hexagonal Ba$_3$(BO$_3$)As (#194), V$_{As}$ defect; r2SCAN with HSE06 band edges (remark: further charges may be stable); emission FWHM at 300 K for electron capture in charge state +2: 0.38 eV
B-type gadolinia, (100) facet, terminated by a half layer of O over GdO; r2SCAN meta-GGA; E$_{surf}$: 1.18 J m⁻²
AlN (P63mc), H migration by the interstitial mechanism, wurtzite, charge -1; r2SCAN meta-GGA; ΔE$_m$ ([0 0 1] direction): 1.89 eV; three-dimensional diffusion barrier (upper limit): 2.17 eV
rock salt hafnium mononitride, dilute Sc$_{Hf}$ defect; r2SCAN meta-GGA (remark: with a chemical potential of -1.16 eV for the replaced atom); ΔH$_{sol}$ (elemental solute reference): -2.19 eV